DFT (r2SCAN) predicts that lithium interstitial at the B-core 90-degree Shockley partial in BAs (F-43m, #216) (Burgers vector 1/6⟨112⟩, line along ⟨110⟩, glide plane (111), core structure: glide set, with the double-period reconstruction, one defect per 13.5 Å of line) has a nearest-neighbor distance of Li at the dislocation core, charge state +1 of 2.15 angstrom, a net atomic charge of Li at the dislocation core from Löwdin population analysis, charge state +1 of 0.77 e, a separation between the most favourable binding site and the centre of the dislocation core in charge state +1 of 1.3 angstrom and an excess Voronoi volume of its most stable site in the clean dislocation core, for charge state +1 of -0.4 %.